Calculated properties

Q: What does rev-vdW-DF2 give for the band of the C-C stretch of CH bonded to two C and Ru (the lower in wavenumber of 2 such; one mode per cell) at the reacting site after the step RuCp2 → Ru(C5H5)* + C5H5* on bare (111)-oriented Rh (cell covering 1.0 square nanometres) (remark: not checked against measurements; the product may have lower forms)?
A: The infrared intensity (per cell, field normal to the surface) is 4.9 km/mol.

Q: What does LAK on r2SCAN geometries give for a Ga atom (bonded to 4 O at 1.82 to 1.89 Å) in a-In-Ga-O (cation ratio In:Ga = 1:2) (undefected host, quenched structure no. 4) (remark: such values missed their lab check; a learned potential made the glass)?
A: The quadrupole coupling C_Q of ⁷¹Ga is -13.1 MHz.

Q: What does RPBE//rev-vdW-DF2 give for the elementary step SiI3CH2CHCH2* → SiI2CH2CHCH2* + I* at the Co/Si-terminated (110) surface of CoSi2?
A: The activation barrier from the adsorbed reactant is 0.65 eV and the energy of the transition state relative to the gas-phase reactant is 0.66 eV.

Q: What does r2SCAN give for Ca on Al's site next to a vacancy of N in wurtzite AlN (P63mc) (net spin 0 μB at charge 0 and 1 μB at charge -1) (remark: such values missed their lab check)?
A: The relaxation energy (charge 0, from the geometry of charge -1) is 0.80 eV, the Huang Rhys factor (charge 0, from the geometry of charge -1) is 15, the effective phonon energy (charge 0, along the 0/-1 configuration coordinate) is 46 meV, the relaxation energy (charge -1, from the geometry of charge 0) is 0.78 eV, the Huang Rhys factor (charge -1, from the geometry of charge 0) is 14 and the effective phonon energy (charge -1, along the 0/-1 configuration coordinate) is 47 meV.

Q: What does r2SCAN+rVV10 on r2SCAN geometries give for cleavage fracture on (0001) planes in rhombohedral InGaZnO4 (indium gallium zinc oxide) (R3m) (cation-ordered R3m, 1.96 Å plane separation at the cut, O outermost on one face and Ga with O on the other) (remark: not checked against measurements)?
A: The peak traction (in rigid separation, estimated at r2SCAN's peak opening) is 30.2 GPa.

Task: estimate the LAK on r2SCAN geometries result for a Zn atom (bonded to 4 O at 1.91 to 2.05 Å) in a-In-Zn-O (cation ratio In:Zn = 1:5) (undefected host, quenched structure no. 5) (remark: such values missed their lab check; a learned potential made the glass).
Answer: quadrupole coupling C_Q of ⁶⁷Zn 29.0 MHz

Task: estimate the PW6B95-D3(BJ)//ωB97X-D3(BJ) result for the reactant complex of the gas-phase abstraction Cu(P(CH3)3)Cp + H → Cu(P(CH2)(CH3)2)Cp + H2 (multiplicity: doublet) (remark: not checked against measurements).
Answer: enthalpy at 298 K relative to the separated reactants -94.8 kJ/mol

Task: estimate the r2SCAN+rVV10 result for a bilayer of GaSe-type GaInS2 (S-Ga-In-S from the bottom) with its upper layer shifted 1/6 of the cell's long diagonal from AbbA AccA stacking (sites lettered from the bottom, anions in capitals, AbbA BaaB is at 1/3) (remark: not checked against measurements).
Answer: energy relative to AbbA BaaB stacking 45.14 meV per unit cell, interlayer spacing between the facing atomic planes 3.486 Å and electrostatic potential step (vacuum above minus below) -769.8 mV

Q: What does transition-state theory on r2SCAN+rVV10 give for an isolated Sn adatom at the B-type step (triangular microfacet) on Zn(0001) (remark: this method missed its lab check on barriers)?
A: The rate per path of hopping along the step's foot (25 °C) is 2.3e+09 s⁻¹, the rate per path of hopping along the step's foot (100 °C) is 8.3e+09 s⁻¹ and the rate per path of hopping along the step's foot (250 °C) is 3.6e+10 s⁻¹.

Task: estimate the r2SCAN on HSE06 geometries result for W_Hf in o-hafnium(IV) oxide (Pca21) (charge -1, spin 3/2, about C1 symmetry, nucleus: W with 6 O at 2.07 to 2.23 Å, part of the defect and with the most spin) (remark: the electron may be partly the host's own).
Answer: net spin on the atom (in its Voronoi cell) 2.176 electrons

Q: What does ωB97M-V//r2SCAN+rVV10 with a CCSD(T) cluster correction give for the reaction O-VOCl2* + H → O-VOCl* + HCl (ligand's removal by a hydrogen atom; following O-H* + VOCl3 → O-VOCl2* + HCl; the grafted V is bonded to one O of the surface) on α-cristobalite SiO2(101) with 4.9 single Si-OH groups per nm² (cell cross-section 1.63 nm² parallel to the surface) (remark: not checked against measurements)?
A: The desorption energy of the gaseous product is 0.37 eV.

Q: What does r2SCAN give for H_i in hexagonal Ti5Si3 (pentatitanium trisilicide) (P63/mcm) (most stable position, H coordination: 6 Ti)?
A: The Bader charge of H is -0.68 e and the Bader volume of H is 7.2 Å³.

Task: estimate the rev-vdW-DF2 result for atomic Cl adsorbed on Si-terminated MnP-type RhSi(011) (axes b < a < c) precovered with 4.4 CH2CHCH2 per nm² (1.58 nm² of surface per periodic cell) (remark: the layer rearranges into a higher form than its reference, and a lower one may exist).
Answer: shortest bond from adsorbate Cl to surface Si 2.15 Å

Q: What does LAK on r2SCAN geometries give for a Zn atom (bonded to 5 O and 1 H; to 5 O without the defect; 2.05 Å from the defect) at an O vacancy with one H 2.4 Å away (charge -1; as H on metal; the missing O was bonded to 4 Zn; the metals nearest to the vacant site are Zn at 1.6 Å, Zn at 1.6 Å, Zn at 1.8 Å, Zn at 2.3 Å and Zn at 3.2 Å) in a-Ga-Zn-O (cation ratio Ga:Zn = 1:5) (remark: such values missed their lab check; a learned potential made the glass; the structure isn't a minimum in HSE06; it may ionize in a larger cell; metals trap two of the electrons, and in HSE06 such forms are almost never as stable as charge +1; the sign means little, as η is near 1)?
A: The quadrupole coupling C_Q of ⁶⁷Zn is 9.9 MHz.

Q: What does r2SCAN on r2SCAN+rVV10 geometries give for the reaction Ti-O + H2S → Ti-SH + H-O of one molecule with one Ti-O bond in glassy TiO2 (mean value for 3 representative bonds) (remark: the same calculation in r2SCAN+rVV10 missed its lab check on reaction energies; a learned potential made the glass; the search is unsure in glasses with a metal; many such bonds gave no path; at some sites the attacked bond doesn't fully break; at some sites it includes a lasting rearrangement of the glass)?
A: The reaction energy (from the free gas and the empty glass, negative if favourable) is 2.46 eV.

Task: estimate the rev-vdW-DF2 result for the reaction Ir(MeCp)(chd)* → Ir(chd)* + (MeCp)* on Ir(211) (chd: 1,3-cyclohexadiene) (remark: this method missed its lab check; an adsorbate's ring lies on the surface, and has nearly left its metal).
Answer: activation barrier from the adsorbed reactant 0.85 eV

Task: estimate the PW6B95-D3(BJ) on a saddle from the learned potential OrbMol-v2 result for the gas-phase ligand exchange Ir(Me-amd)(CO)2 + Al(CH3)3 → Ir(CH3)(CO)2 + Al(Me-amd)(CH3)2 (Me-amd: N,N'-dimethylacetamidinate) (remark: not checked against measurements; DFT didn't confirm this saddle).
Answer: transition-state electronic energy relative to the separated reactants (singlet path, step 2 of 2) -142.8 kJ/mol

Q: What does a mean-field microkinetic model on rev-vdW-DF2 (worse than guessing on published processes) give for the thermal ALD cycle Ni(CH2CHCH2)2 → purge → AlCl3 → purge → H2 → purge for Ni2Al3 on the Al-terminated (10-11) surface of Ni2Al3 (doses: 10 Pa for 2 s then 100 Pa for 10 s then 100 Pa for 10 s, with 5 s purges) (remark: this model missed its lab check; growth from the precursor alone may be false; the precursor already loosens a ligand as it lands; the model has no sink for the precursor's carbon, so any that stays limits growth; saturation is unsure, as dense layers rebuild the surface; no growth of Ni2Al3, with solid C favoured; that may be false, as this functional puts deposition too far uphill)?
A: The net Al growth per cycle (100 °C) is 0.00 atoms/nm² and the net Ni growth per cycle (100 °C) is 0.00 atoms/nm².

Q: What does RPBE//rev-vdW-DF2 give for the reaction N2H4* → NH2NH* + H* on Mo(110) precovered with 2.9 (CH3)3CN per nm² (1.75 nm² cell) (remark: not checked against measurements)?
A: The reaction energy (each species adsorbed separately) is -1.37 eV.

Task: estimate the r2SCAN ΔSCF on r2SCAN+rVV10 geometries result for a C atom (in C8H26HfN4; bonded to 3 H and N; one of 8 alike) of reacted Hf(NMe2)4 (turned into C8H26HfN4 (with H2 from the slab, on O)) on hydroxylated β-Ga2O3(010), with 5.8 terminal OH and 5.8 bridging OH per nm² (coverage 0.73 per nm²) (remark: not checked against measurements; other products may be lower).
Answer: core-level C 1s binding-energy shift (relative to C bonded to 3 H and N in gaseous Hf(NMe2)4, a mean over 8 such atoms) -0.09 eV, initial-state part of the C 1s shift (relative to C bonded to 3 H and N in gaseous Hf(NMe2)4, a mean over 8 such atoms) 0.78 eV and final-state (screening) part of the C 1s shift (relative to C bonded to 3 H and N in gaseous Hf(NMe2)4, a mean over 8 such atoms) -0.87 eV

Q: What does r2SCAN+rVV10 give for the reaction ZnEt* → Zn* + Et* (further dissociation; following ZnEt2 → ZnEt* + Et*; the grafted Zn is bonded to three Ta of the surface) on Ta(110) surface, no adsorbates or surface termination groups (cell cross-section 1.23 nm² parallel to the surface) (remark: not checked against measurements)?
A: The activation barrier is 0.31 eV and the reverse barrier is 0.75 eV.

Task: estimate the DD-PBE0 on HSE06 geometries result for the Li_Ga-H_i associate in wurtzite gallium mononitride (charge 0, spin 1/2, about Cs symmetry, nucleus: Ga with 4 N at 1.94 to 1.95 Å, 4.76 Å from the atom with the most spin, mean of 2 alike) (remark: the isotropic part lacks core polarization).
Answer: isotropic ⁶⁹Ga hyperfine coupling a -6.63 MHz and axial ⁶⁹Ga hyperfine coupling b (A∥ = a + 2b) 2.29 MHz

Task: estimate the r2SCAN+rVV10//rev-vdW-DF2 result for the dissociation of adsorbed Si3H8 into adsorbed SiH3SiH2 and SiH3 on Si-terminated NbSi2(10-12) with 6.5 preadsorbed Br atoms per nm² (1.53 nm² of surface per periodic cell) (remark: the same calculation in rev-vdW-DF2 missed its lab check on clean surfaces' barriers; the surface itself rearranges; the layer rearranges into a higher form than its reference, and a lower one may exist; an adsorbed state may be short-lived; only an estimate, as no saddle converged).
Answer: reverse activation barrier from the separately adsorbed products 2.73 eV

Task: estimate the B3LYP-D4/C-PCM result for the cleavage of the Si–O bond by aqueous F⁻ in the SiF3-OSiH3 cluster model of SiO2 (associative attack at 1 molar etchant, with 3 more water molecules included explicitly) (remark: this method missed its lab check).
Answer: Gibbs energy rise at 25 °C (between the two points that set ωB97M-V's barrier) 33.6 kJ/mol